Computed values

Formula	Symmetry	System	Functional	Result
La₂Sn₃N₆	C2/m	-	r2SCAN	mass density 7.17 g/cc; energy relative to competing phases 181 meV/atom; cohesion energy 4.59 eV per atom
Sb2SiO5	P21/c	(100) surface	r2SCAN	surface energy per unit area 0.04 J m-2